Simulation summary

Cl-adsorbed Si(100) (θ = 8.5 Cl/nm², clean starting surface: p(2×2), buckled dimers), removal of one surface atom as SiCl4(g), 1.18 nm² cell by HSE06//r2SCAN+rVV10 (remark: not checked against measurements; a rebuilt layer, which a real surface needn't reach; an upper bound) => ΔE_rem (minimum over sites found, any ligands supplied by the surface) 1.52 eV